First-principles data

TASK on r2SCAN geometries run on heavily doped SiGe (F-43m) with 3.7% substitution of Si by B ([B] = 8.7×10²⁰ cm⁻³), ordered alloy, neutral dopants in a periodic supercell, undoped r2SCAN lattice parameters, without SOC (remark: not checked against measurements) finished: depth of the Fermi level below the VBM (pristine host, same hole density, compensating jellium) = 0.364 eV
LAK on r2SCAN geometries run on heavily aluminum-doped 3C-SiC (F-43m, doping concentration 1.8×10²¹ cm⁻³, 3.7% Si-site substitution), non-SOC calculation, ordered array of neutral impurities, host at its undoped r2SCAN lattice constants (remark: not checked against measurements) finished: depth of the Fermi level below the VBM (pristine host, same hole density, compensating jellium) = 0.184 eV
TASK on r2SCAN+rVV10 geometries run on vanadium-doped 2H-MoSe2 (P63/mmc) at a doping level of 3.2×10²⁰ atoms/cm³ (2% Mo-site substitution), layered bulk, neutral dopants in a periodic supercell, undoped r2SCAN+rVV10 lattice parameters, without SOC (remark: not checked against measurements) finished: E_VBM − EF (pristine host, rigid bands, equal hole concentration) = 0.190 eV, Fermi-level DOS of the undoped crystal in the rigid-band approximation (RBA) at the same hole density p = 2.6e+21 per eV per cm³
LAK on r2SCAN geometries run on heavily doped SiGe (F-43m) with 1.56% substitution of Si by Ga ([Ga] = 3.7×10²⁰ cm⁻³), ordered alloy, neutral dopants in a periodic supercell, undoped r2SCAN lattice parameters, without SOC (remark: not checked against measurements) finished: height of the valence-band maximum (VBM) above the Fermi energy = 0.182 eV, Fermi level position below the conduction band minimum = 1.243 eV
LAK on r2SCAN geometries run on heavily doped GaAs (F-43m) with 1.56% substitution of As by Ge ([Ge] = 3.4×10²⁰ cm⁻³), non-SOC calculation, ordered array of neutral impurities, host at its undoped r2SCAN lattice constants (remark: not checked against measurements) finished: height of the valence-band maximum (VBM) above the Fermi energy = 0.135 eV, Fermi level position below the conduction band minimum = 1.497 eV
LAK on r2SCAN+rVV10 geometries run on nitrogen-doped 2H-WS2 (P63/mmc) at a doping level of 7.7×10²⁰ atoms/cm³ (2.08% S-site substitution), layered bulk, neutral dopants in a periodic supercell, undoped r2SCAN+rVV10 lattice parameters, without SOC (remark: not checked against measurements) finished: depth of the Fermi level below the VBM (pristine host, same hole density, compensating jellium) = 0.437 eV
r2SCAN run on heavily boron-doped 3C-SiC (F-43m, doping concentration 1.5×10²¹ cm⁻³, 3.12% Si-site substitution), non-SOC calculation, ordered array of neutral impurities, host at its undoped r2SCAN lattice constants (remark: not checked against measurements) finished: depth of the Fermi level below the VBM (pristine host, same hole density, compensating jellium) = 0.158 eV
r2SCAN run on Ge (Fd-3m) with Al on 0.463% of the Ge sites (2.0×10²⁰ cm⁻³), periodic array of neutral dopants, at the undoped r2SCAN lattice, no spin-orbit coupling, conduction band edge taken at L (remark: not checked against measurements) finished: depth of the Fermi level below the VBM (pristine host, same hole density, compensating jellium) = 0.153 eV
TASK on r2SCAN geometries run on Ga-doped Ge (Fd-3m, 8.1×10²⁰ cm⁻³, 1.85 at.% substitutional Ga), periodically repeated neutral dopants, lattice constants fixed at the undoped r2SCAN values, no SOC, L-point conduction band edge (remark: not checked against measurements) finished: E_VBM − EF (pristine host, rigid bands, equal hole concentration) = 0.401 eV, Fermi-level DOS of the undoped crystal in the rigid-band approximation (RBA) at the same hole density p = 3.4e+21 per eV per cm³
TASK on r2SCAN geometries run on 4H-SiC (P63mc) with B on 2.78% of the Si sites (1.3×10²¹ cm⁻³), periodic array of neutral dopants, site beside 4 C (hexagonal), at the undoped r2SCAN lattice, site symmetry 3m, no spin-orbit coupling (remark: not checked against measurements; another form is close in energy, and other methods may prefer it) finished: depth of the Fermi level below the VBM (pristine host, same hole density, compensating jellium) = 0.203 eV
r2SCAN on r2SCAN+rVV10 geometries run on niobium-doped 2H-MoS2 (P63/mmc) at a doping level of 3.7×10²⁰ atoms/cm³ (2% Mo-site substitution), layered bulk, neutral dopants in a periodic supercell, undoped r2SCAN+rVV10 lattice parameters, without SOC (remark: not checked against measurements) finished: E_VBM − EF (pristine host, rigid bands, equal hole concentration) = 0.241 eV, Fermi-level DOS of the undoped crystal in the rigid-band approximation (RBA) at the same hole density p = 2.3e+21 per eV per cm³
TASK on r2SCAN geometries run on Ga-doped Si3Ge (P-4m2, 1.04% of Si sites substituted, 3.8×10²⁰ cm⁻³), ordered alloy, periodic array of neutral dopants, site beside 2 Si and 2 Ge, at the undoped r2SCAN lattice, site symmetry mm2, no spin-orbit coupling (remark: not checked against measurements; another form is close in energy, and other methods may prefer it) finished: E_VBM − EF (pristine host, rigid bands, equal hole concentration) = 0.209 eV, Fermi-level DOS of the undoped crystal in the rigid-band approximation (RBA) at the same hole density p = 3e+21 per eV per cm³
LAK on r2SCAN geometries run on heavily doped SiGe (F-43m) with 0.926% substitution of Ge by Ga ([Ga] = 2.2×10²⁰ cm⁻³), ordered alloy, neutral dopants in a periodic supercell, undoped r2SCAN lattice parameters, without SOC (remark: not checked against measurements) finished: E_VBM − EF (pristine host, rigid bands, equal hole concentration) = 0.134 eV, Fermi-level DOS of the undoped crystal in the rigid-band approximation (RBA) at the same hole density p = 2.5e+21 per eV per cm³
LAK on r2SCAN geometries run on Al-doped Si3Ge (P-4m2, 6.25% of Ge sites substituted, 7.5×10²⁰ cm⁻³), ordered alloy, neutral dopants in a periodic supercell, undoped r2SCAN lattice parameters, without SOC (remark: not checked against measurements) finished: depth of the Fermi level below the VBM (pristine host, same hole density, compensating jellium) = 0.278 eV
LAK on r2SCAN geometries run on heavily boron-doped 3C-SiC (F-43m, doping concentration 3.0×10²¹ cm⁻³, 6.25% Si-site substitution), non-SOC calculation, ordered array of neutral impurities, host at its undoped r2SCAN lattice constants (remark: not checked against measurements) finished: E_VBM − EF (pristine host, rigid bands, equal hole concentration) = 0.267 eV, Fermi-level DOS of the undoped crystal in the rigid-band approximation (RBA) at the same hole density p = 1.6e+22 per eV per cm³
LAK on r2SCAN+rVV10 geometries run on arsenic-doped 2H-MoSe2 (P63/mmc) at a doping level of 5.0×10²⁰ atoms/cm³ (1.56% Se-site substitution), layered bulk, neutral dopants in a periodic supercell, undoped r2SCAN+rVV10 lattice parameters, without SOC (remark: not checked against measurements; the sampled k-points may miss some valleys) finished: height of the valence-band maximum (VBM) above the Fermi energy = 0.211 eV, Fermi level position below the conduction band minimum = 1.233 eV
LAK on r2SCAN+rVV10 geometries run on arsenic-doped 2H-WS2 (P63/mmc) at a doping level of 5.7×10²⁰ atoms/cm³ (1.56% S-site substitution), layered bulk, neutral dopants in a periodic supercell, undoped r2SCAN+rVV10 lattice parameters, without SOC (remark: not checked against measurements) finished: E_VBM − EF (pristine host, rigid bands, equal hole concentration) = 0.368 eV, Fermi-level DOS of the undoped crystal in the rigid-band approximation (RBA) at the same hole density p = 2.6e+21 per eV per cm³
LAK on r2SCAN geometries run on heavily doped GaAs (F-43m) with 1.56% substitution of Ga by Be ([Be] = 3.4×10²⁰ cm⁻³), non-SOC calculation, ordered array of neutral impurities, host at its undoped r2SCAN lattice constants (remark: not checked against measurements) finished: height of the valence-band maximum (VBM) above the Fermi energy = 0.140 eV, Fermi level position below the conduction band minimum = 1.558 eV
LAK on r2SCAN+rVV10 geometries run on 2H-phase WSe2 (P63/mmc) with 12.5% substitution of Nb for W (dopant density 2.0×10²¹ cm⁻³), layered bulk, neutral dopants in a periodic supercell, undoped r2SCAN+rVV10 lattice parameters, without SOC (remark: not checked against measurements) finished: E_VBM − EF (pristine host, rigid bands, equal hole concentration) = 0.466 eV, Fermi-level DOS of the undoped crystal in the rigid-band approximation (RBA) at the same hole density p = 1.1e+22 per eV per cm³
HSE06 on r2SCAN+rVV10 geometries run on 2H-phase MoSe2 (P63/mmc) with 12.5% substitution of Ta for Mo (dopant density 2.0×10²¹ cm⁻³), layered bulk, neutral dopants in a periodic supercell, undoped r2SCAN+rVV10 lattice parameters, without SOC (remark: not checked against measurements) finished: E_VBM − EF (pristine host, rigid bands, equal hole concentration) = 0.461 eV, Fermi-level DOS of the undoped crystal in the rigid-band approximation (RBA) at the same hole density p = 1.3e+22 per eV per cm³
TASK on r2SCAN geometries run on B-doped Ge (Fd-3m, 8.1×10²⁰ cm⁻³, 1.85 at.% substitutional B), periodically repeated neutral dopants, lattice constants fixed at the undoped r2SCAN values, no SOC, L-point conduction band edge (remark: not checked against measurements) finished: depth of the Fermi level below the VBM (pristine host, same hole density, compensating jellium) = 0.400 eV
TASK on r2SCAN geometries run on heavily boron-doped 3C-SiC (F-43m, doping concentration 1.8×10²¹ cm⁻³, 3.7% Si-site substitution), non-SOC calculation, ordered array of neutral impurities, host at its undoped r2SCAN lattice constants (remark: not checked against measurements) finished: E_VBM − EF (pristine host, rigid bands, equal hole concentration) = 0.187 eV, Fermi-level DOS of the undoped crystal in the rigid-band approximation (RBA) at the same hole density p = 1.3e+22 per eV per cm³
HSE06 on r2SCAN geometries run on 4H-SiC (P63mc) with Al on 2.78% of the Si sites (1.3×10²¹ cm⁻³), periodic array of neutral dopants, site beside 4 C (hexagonal), at the undoped r2SCAN lattice, site symmetry 3m, no spin-orbit coupling (remark: not checked against measurements; another form is close in energy, and other methods may prefer it) finished: E_VBM − EF (pristine host, rigid bands, equal hole concentration) = 0.204 eV, Fermi-level DOS of the undoped crystal in the rigid-band approximation (RBA) at the same hole density p = 9.9e+21 per eV per cm³
LAK on r2SCAN geometries run on Ga-doped Si (Fd-3m, 3.9×10²⁰ cm⁻³, 0.781 at.% substitutional Ga), non-SOC calculation, ordered array of neutral impurities, host at its undoped r2SCAN lattice constants (remark: not checked against measurements) finished: height of the valence-band maximum (VBM) above the Fermi energy = 0.157 eV, Fermi level position below the conduction band minimum = 1.230 eV
TASK on r2SCAN geometries run on 4H-SiC:B (P63mc, [B] = 1.0×10²¹ cm⁻³, 2.08% of C sites), charge-neutral periodic doping, quasicubic site bonded to 4 silicon atoms, cell fixed to the undoped r2SCAN lattice, dopant site symmetry 3m, no spin-orbit interaction (remark: not checked against measurements; another form is close in energy, and other methods may prefer it) finished: E_VBM − EF (pristine host, rigid bands, equal hole concentration) = 0.168 eV, Fermi-level DOS of the undoped crystal in the rigid-band approximation (RBA) at the same hole density p = 9e+21 per eV per cm³
LAK on r2SCAN+rVV10 geometries run on 2H-phase MoS2 (P63/mmc) with 12.5% substitution of V for Mo (dopant density 2.3×10²¹ cm⁻³), layered bulk, neutral dopants in a periodic supercell, undoped r2SCAN+rVV10 lattice parameters, without SOC (remark: not checked against measurements) finished: E_VBM − EF (pristine host, rigid bands, equal hole concentration) = 0.719 eV, Fermi-level DOS of the undoped crystal in the rigid-band approximation (RBA) at the same hole density p = 8e+21 per eV per cm³
LAK on r2SCAN geometries run on GaN:Zn (P6₃mc) with [Zn] = 6.1×10²⁰ cm⁻³ (1.39% of Ga sites), non-SOC calculation, ordered array of neutral impurities, host at its undoped r2SCAN lattice constants (remark: not checked against measurements) finished: E_VBM − EF (pristine host, rigid bands, equal hole concentration) = 0.103 eV, Fermi-level DOS of the undoped crystal in the rigid-band approximation (RBA) at the same hole density p = 9.6e+21 per eV per cm³
LAK on r2SCAN geometries run on Ga-doped Ge (Fd-3m, 6.8×10²⁰ cm⁻³, 1.56 at.% substitutional Ga), periodically repeated neutral dopants, lattice constants fixed at the undoped r2SCAN values, no SOC, L-point conduction band edge (remark: not checked against measurements) finished: depth of the Fermi level below the VBM (pristine host, same hole density, compensating jellium) = 0.321 eV
LAK on r2SCAN geometries run on Al-substituted Si (Fd-3m, dopant site fraction 3.12%, dopant density 1.5×10²¹ cm⁻³), non-SOC calculation, ordered array of neutral impurities, host at its undoped r2SCAN lattice constants (remark: not checked against measurements) finished: height of the valence-band maximum (VBM) above the Fermi energy = 0.344 eV, Fermi level position below the conduction band minimum = 1.374 eV
r2SCAN run on Al-doped Si (Fd-3m, 3.9×10²⁰ cm⁻³, 0.781 at.% substitutional Al), non-SOC calculation, ordered array of neutral impurities, host at its undoped r2SCAN lattice constants (remark: not checked against measurements) finished: depth of the Fermi level below the VBM (pristine host, same hole density, compensating jellium) = 0.164 eV
r2SCAN run on F-43m phase of SiGe with Ga-for-Si substitution at 6.25% of the Si positions (doping level 1.5×10²¹ cm⁻³), ordered alloy, neutral dopants in a periodic supercell, undoped r2SCAN lattice parameters, without SOC (remark: not checked against measurements) finished: depth of the Fermi level below the VBM (pristine host, same hole density, compensating jellium) = 0.448 eV
LAK on r2SCAN geometries run on heavily doped SiGe (F-43m) with 0.926% substitution of Ge by Al ([Al] = 2.2×10²⁰ cm⁻³), ordered alloy, neutral dopants in a periodic supercell, undoped r2SCAN lattice parameters, without SOC (remark: not checked against measurements) finished: depth of the Fermi level below the VBM (pristine host, same hole density, compensating jellium) = 0.134 eV